Simulation summary

According to HSE06+D3(BJ)//r2SCAN+rVV10, a supported Mn_4 cluster on a single layer of MoTe2 (unreacted with the surface) (remark: the same calculation in r2SCAN+rVV10 missed its lab check; rests on an intact structure that is metastable against reacting with the surface) has an energy of the heaped or upright form less the flat-lying form of 0.29 eV.

At the DFT-PBEsol level, Mg_3 on hydroxylated m-HfO2(-111) (2.3 terminal and 2.3 bridging OH groups per nm²) (unreacted with the surface) (remark: the same calculation in r2SCAN+rVV10 missed its lab check) shows an energy of the heaped or upright form less the flat-lying form of 0.65 eV.

According to r2SCAN+rVV10, the Ta_6 cluster supported on bare rutile TiO2(110) (unreacted with the surface) (remark: this method missed its lab check; rests on an intact structure that is metastable against reacting with the surface; depends on the slab's thickness) has an energy of the heaped or upright form less the flat-lying form of -1.98 eV.

At the r2SCAN+rVV10 level, Sb_3 on hydroxylated α-Al2O3(0001) (15.3 bridging OH nm⁻²) (unreacted with the surface) (remark: this method missed its lab check; the flat form isn't level) shows an energy of the heaped or upright form less the flat-lying form of 0.52 eV.